Crystal; Space group; Functional; Valence-band separation Ev1 − Ev2 [eV]
MgGeBr4; R-3m; r2SCAN+rVV10; 1.17
CsGa2O16P5; Pc, no. 7; r2SCAN meta-GGA; 0.00
C2GaLiO6; R-3, no. 148; r2SCAN meta-GGA; 0.01
O5PPbSb; P-1, no. 2; r2SCAN meta-GGA; 0.78
AcGaZrO5 (actinium gallium zirconium oxide); C2/c, no. 15; r2SCAN meta-GGA; 0.00
Y3Au3Sb4 (yttrium gold antimonide); I-43d, no. 220; r2SCAN meta-GGA; 0.00
Na3YBi2S6; C2/m; r2SCAN meta-GGA; 0.45
Ba4PdRe2O12 (barium palladium rhenium oxide); C2/m, no. 12; r2SCAN meta-GGA; 0.03